With PBE, we obtain for Pt3NiGeSi3 (Pm, monoclinic) (+1.6% equibiaxial strain in (001)) a density of states within about 0.2 eV of the Fermi level of 0.281 states/eV per atom, an energy relative to the unstrained cell of 5.180 meV/atom and a mean in-plane stress, positive in tension of 3.496 GPa.